Formula & Symmetry & Method & Result \\
\hline
Sm$_2$Mn$_3$Sb$_4$S$_{12}$ & P-1 & r2SCAN & net moment without 4f moments 0.00 μB per formula unit \\
C15 PrFe$_2$ & - & r2SCAN & net moment without 4f moments 4.07 μB per formula unit; magnetisation without 4f moments 0.88 T; spin polarisation at Fermi level percent without 4f moments -70 \\
Ga-1212 (Cu₂GaO₇PrSr₂) & - & r2SCAN & net moment without 4f moments 0.00 μB per formula unit \\
Cu₂NdO₇Sr₂Tl & Pmm2 & r2SCAN & net moment without 4f moments 0.00 μB per formula unit \\
DyTiGe & P4/nmm & r2SCAN & net moment without 4f moments 0.48 μB per formula unit; magnetisation without 4f moments 0.090 T; spin polarisation at Fermi level percent without 4f moments -31 \\
Co₅PrP₃ & No. 62 & r2SCAN & net moment without 4f moments 0.00 μB per formula unit \\
NdNi5Sn & P63/mmc & r2SCAN & net moment without 4f moments 0.00 μB per formula unit \\
NdCrAsO & P4/nmm & r2SCAN & net moment without 4f moments 0.00 μB per formula unit \\
Ho$_3$Co$_2$Ge$_3$ & Cmcm & r2SCAN & net moment without 4f moments 0.00 μB per formula unit \\
AuNi₄Ho & No. 216 & r2SCAN & net moment without 4f moments 1.36 μB per formula unit; magnetisation without 4f moments 0.19 T; spin polarisation at Fermi level percent without 4f moments -70 \\
SmCrS$_3$ & Pnma & r2SCAN & net moment without 4f moments 0.00 μB per formula unit \\
Pr$_2$Mn$_2$O$_3$Se$_2$ & I4/mmm & r2SCAN & net moment without 4f moments 0.00 μB per formula unit \\
Tl2Tm2PaS6 & C2/m & r2SCAN+rVV10 & net moment without 4f moments 1 μB per formula unit; magnetisation without 4f moments 0.038 T \\
Er$_6$Co$_2$Ga & Immm & r2SCAN & net moment without 4f moments 0.30 μB per formula unit; magnetisation without 4f moments 0.017 T; spin polarisation at Fermi level percent without 4f moments -17 \\
perovskite-type BNdRh₃ & - & r2SCAN & net moment without 4f moments 0.62 μB per formula unit; magnetisation without 4f moments 0.095 T; spin polarisation at Fermi level percent without 4f moments -16 \\
ErMn$_2$ & Cmcm & r2SCAN & net moment without 4f moments 0.00 μB per formula unit \\
USm₂Cs₂Se₆ & No. 12 & r2SCAN+rVV10 & net moment without 4f moments 0.00 μB per formula unit \\
o-ErMnO$_3$ & - & r2SCAN+U & net moment without 4f moments 4 μB per formula unit; magnetisation without 4f moments 0.84 T \\
Fe₆HoGe₆ & No. 63 & r2SCAN & net moment without 4f moments 0.00 μB per formula unit \\
Dy-123 (Ba₂Cu₃DyO₇) & - & r2SCAN & net moment without 4f moments 0.00 μB per formula unit \\
6H-Ba₃NdO₉Ru₂ & - & r2SCAN & net moment without 4f moments 0.00 μB per formula unit \\
ErCr$_6$Ge$_6$ & Amm2 & r2SCAN & net moment without 4f moments 0.00 μB per formula unit \\
Er3Co2Ge4 & C2/m & r2SCAN & net moment without 4f moments 0.00 μB per formula unit \\
Nd$_2$Fe$_{15}$Co$_2$ & R-3m & r2SCAN & net moment without 4f moments 42.08 μB per formula unit; magnetisation without 4f moments 1.84 T; spin polarisation at Fermi level percent without 4f moments -53 \\
Ho$_8$CoIn$_3$ & P6$_3$mc & r2SCAN & net moment without 4f moments 0.00 μB per formula unit \\
Ho$_6$FeBi$_2$ & P-62m & r2SCAN+rVV10 & net moment without 4f moments 0.47 μB per formula unit; magnetisation without 4f moments 0.023 T; spin polarisation at Fermi level percent without 4f moments 44 \\
Pr$_3$OsO$_7$ & Cmcm & r2SCAN & net moment without 4f moments 0.00 μB per formula unit \\
Nd2CoGe2 & C2/m & r2SCAN & net moment without 4f moments 0.00 μB per formula unit \\
alpha-Sm & - & r2SCAN & net moment without 4f moments 0.00 μB per formula unit \\
ErCu(TeO3)2Br & P21/c & r2SCAN & net moment without 4f moments 0.00 μB per formula unit \\
UNd₂Rb₂S₆ & No. 12 & r2SCAN+rVV10 & net moment without 4f moments 0.00 μB per formula unit \\
NdOsO$_4$ & Pna2$_1$ & r2SCAN & net moment without 4f moments 0.00 μB per formula unit \\